* CrB2 (chromium diboride) (Cmmm, #65), up-up-down-down magnetic structure: PBEsol+SOC net magnetization 0.0 Bohr magnetons per atom
* S (sulfur) (C2/c, #15): r2SCAN+D3(BJ) theoretical min. direct gap 2.111 eV
* Mn2Fe3Pt2Co intermetallic (Pmm2, #25): GGA-PBEsol mass per unit volume 11.79 g cm⁻³, mean distance to the closest neighbouring atom 2.534 Å, cell length a 3.120 Å, unit-cell parameter b 5.702 Å, unit-cell parameter c 5.751 Å, mean bond length between the Co site and its 12 nearest neighbours 2.658 Å
* ordered HfSe1.25S0.75 (Pm, #6), Pm chemical order, 46% hetero-pairs: HSE06+D3 mass per unit volume 6.696 g cm⁻³, mean distance to the closest neighbouring atom 2.583 Å, cell length a 6.390 Å, unit-cell parameter b 3.692 Å, unit-cell parameter c 12.83 Å, angle between the a and c axes of the conventional cell 99.06 °
* YCuP2S6 (P-31c, #163): r2SCAN+D3(BJ) (remark: doubtful) directional harmonic mean hole mass ⟨1/m_h*⟩⁻¹ 2.332 mₑ
* Rb2LiNiF6 (rubidium lithium nickel fluoride) (Fm-3m, #225), NM calculation: AM05 (remark: doubtful: it includes the strain energy of another functional's geometry) ΔE relative to the ferromagnetic (FM) start 181.7 meV per Ni atom
* In3AlGaP2As3 (Pm): HSE06 theoretical min. direct gap 1.040 eV
* PuPt5 intermetallic (R3m, #160): r²SCAN E_f -0.6 eV per atom; vs lab value: PuPt5 (phase not stated): formation enthalpy -265 kJ/mol (298 K, Knudsen effusion mass spectrometry)
* CoCu intermetallic (P-3m1, #164), at 10 GPa: LDA net magnetization 0.7 Bohr magnetons per atom
* TlGaF6 (thallium gallium fluoride) (R-3, #148): RS-DDH theoretical bandgap 6.8 eV
* Hf5C4As (Immm, #71): HISS theoretical bandgap 0.0 eV
* CO2 (P42/mnm), at 6 GPa: LDA (remark: doubtful) directional harmonic mean hole mass ⟨1/m_h*⟩⁻¹ 1.780 mₑ